{"formula": "TaNb7", "sg": "I4/mmm", "case": "neutral niobium monovacancy (V_Nb) (site 3 of 3), in the tantalum-rich limit, using a cell of 32 atoms", "xc": "HSE06 hybrid DFT", "remark": "doubtful: it includes the strain energy of another functional's geometry", "formation enthalpy [eV]": 3.19}
{"formula": "Sc2Mn3Ge(10-10) surface", "sg": "P6_3/mmc", "case": "d_slab = 4.2 Å", "xc": "DFT (PBEsol)", "E_vac − EF [eV]": 3.36}
{"formula": "CdZnSSe(100) surface", "sg": "Pmn2_1", "case": "d_slab = 4.0 Å", "xc": "HISS", "CBM depth below vacuum [eV]": 3.17}
{"formula": "NbRh2Al3", "case": "(110) surface slab, slab thickness of about 8 Å, indexed in the ordered cell, Al atoms nearest the surface replaced with Ag", "xc": "AM05", "electronic density of states near the Fermi level (within about 0.2 eV) [states/eV per atom]": 0.668}
{"formula": "GeSi5", "sg": "R3", "case": "neutral germanium-on-silicon antisite (Ge_Si) (site 6 of 6), in the silicon-rich limit, using a cell of 48 atoms", "xc": "r2SCAN meta-GGA", "remark": "doubtful: it includes the strain energy of another functional's geometry", "formation enthalpy [eV]": -0.09}
{"formula": "Ca4FeMn2C5", "sg": "C2/m", "xc": "PET-OMat-S (machine-learned potential)", "bulk modulus B [GPa]": 68}
{"formula": "LaScNi2Ga2", "sg": "P-3m1", "xc": "DFT (PBEsol)", "heat of formation [eV/atom]": -0.62}
{"formula": "alpha′-Ag3In", "sg": "Pm-3m", "case": "gallium dopant on an indium site (Ga_In), 1-in-8 replacement", "xc": "DFT (PBEsol)", "remark": "doubtful", "electronic density of states near the Fermi level (within about 0.4 eV) [states/eV per atom]": 0.318}
{"formula": "Rb2LiLuCl6", "sg": "Fm-3m", "case": "neutral lutetium monovacancy (V_Lu), supercell size: 40 atoms", "xc": "DFT (PBEsol)", "average outward displacement of the defect's nearest neighbors [Å]": -0.176, "maximum displacement of a host atom from its unrelaxed position [Å]": 0.987}
{"formula": "Ta4N5", "sg": "I4/m", "case": "arsenic dopant on a nitrogen site (As_N) (4-fold site), 1-in-20 replacement", "xc": "DFT (PBEsol)", "substitutional energy [eV]": 4.93}
{"formula": "TiNbV", "sg": "P4/nmm", "xc": "r²SCAN+rVV10", "cell volume per atom [Å3/atom]": 16.0}
{"formula": "TaNbW2Co12", "sg": "Pmm2", "case": "neutral cobalt monovacancy (V_Co) (site 2 of 8), supercell size: 32 atoms", "xc": "r2SCAN meta-GGA", "average outward displacement of the defect's nearest neighbors [Å]": -0.019, "maximum displacement of a host atom from its unrelaxed position [Å]": 0.076}
{"formula": "Ba2PtCuSb2", "sg": "P-6m2", "case": "germanium dopant on an antimony site (Ge_Sb) (next to 3 Pt), 1-in-8 replacement", "xc": "DFT (PBEsol)", "substitutional energy [eV]": 0.50}
{"formula": "Y2Ni2Sn", "sg": "Immm", "case": "(010) surface, 8.3 Å film", "xc": "HSE06 hybrid DFT", "E_vac − EF [eV]": 3.66}
{"formula": "CuZn3Ga(110) surface", "sg": "Cmcm", "case": "d_slab = 8.1 Å", "xc": "TASK", "E_vac − EF [eV]": 4.05}
{"formula": "Nb5Fe", "sg": "Cmmm", "xc": "MEAM (force field)", "remark": "without LO-TO splitting", "highest phonon wavenumber at q = 0 (without LO–TO splitting) [1/cm]": 205}